First-principles data

Crystal & Case & Method & Remark & Scavenging energy to move this site's O into the electrode (negative if favourable) (on an inner site of the electrode's N in its middle plane, which is pushed towards the interface or into it) [eV] \\
\hline
an O vacancy in a stack of monoclinic ZrO2(010) between TiN(001) electrodes & 9.9 Å from the electrode's outer plane at interface 2, in the monoclinic ZrO2, at a site bonded to 3 Zr, 9.2×10¹³ per cm² & hybrid DFT (HSE06) & one site in one model; not checked against measurements & 7.88 \\